crystal & symmetry & system & functional & remark & surface formation energy [J m⁻²] \\
\hline
Cd2SnSiP4 & I-4 & (100) surface, 5.8 Å film & hybrid DFT (HSE06) & - & 0.7 \\
Cu2SiSe4 & I-42m & (101) surface, 9.5 Å film & r²SCAN+SOC & doubtful: it includes the strain energy of another functional's geometry & 0.3 \\
MgPtAs & F-43m & (110) surface, 12.8 Å film & hybrid DFT (HSE06) & doubtful: it includes the strain energy of another functional's geometry & 0.9 \\
NbW(010) surface & Amm2, no. 38 & 9.6 Å slab & SOGGA & doubtful: it includes the strain energy of another functional's geometry & 3.7 \\
CsMoO3(001) surface & P21/m, no. 11 & 14.2 Å slab & BLYP & - & 0.1 \\
MgPb3S3Se(010) surface & Cm, no. 8 & 10.2 Å slab & PBEsol+SOC & doubtful: it includes the strain energy of another functional's geometry & 0.5 \\
AuAl(001) surface & P4/nmm, no. 129 & 21.0 Å slab & hybrid DFT (HSE06) & doubtful: it includes the strain energy of another functional's geometry & 1.0 \\
La5NS4 & I4/mmm & (110) surface, 8.6 Å film & WC & doubtful: it includes the strain energy of another functional's geometry & 0.6 \\
Zr6SnBi2(10-10) surface & P-62m, no. 189 & 13.3 Å slab & hybrid DFT (HSE06) & doubtful: it includes the strain energy of another functional's geometry & 1.4 \\
Al2SSe2(100) surface & Imm2, no. 44 & 11.4 Å slab & DFT (LDA) & doubtful: it includes the strain energy of another functional's geometry & 0.6 \\
Fe3Ga2(10-11) surface & R-3m, no. 166 & 13.5 Å slab & hybrid DFT (HSE06) & doubtful: it includes the strain energy of another functional's geometry & 1.3 \\
MgWRh2(110) surface & P4/mmm, no. 123 & 8.1 Å slab & DFT (LDA) & - & 2.4 \\